Calculated properties

Compound  Space group  Theory  Remark  Elastic constant C11 [GPa]  Elastic constant C12 [GPa]  Elastic constant C13 [GPa]  Elastic constant C33 [GPa]  Elastic constant C44 [GPa]
Ba2LaTaO6  R-3, No. 148  MACE-MPA-0 (machine-learned potential)  doubtful: the cell is unstable against strain in DFT  147.3  152.9  86.75  178.4  -16.13
Na2GaH5  P4/mmm  PET-OMAD-S (machine-learned potential)  doubtful: the cell is unstable against strain in DFT  42.07  1.17  12.81  78.02  2.94
Ta4PdCu  P4/mmm  PBEsol  doubtful: the cell is unstable against strain in DFT  312.4  156.3  150.5  317.8  71.29
CClN  R3m  SevenNet-0+D3(BJ) (machine-learned potential)  -  11.51  6.38  -0.37  78.08  1.07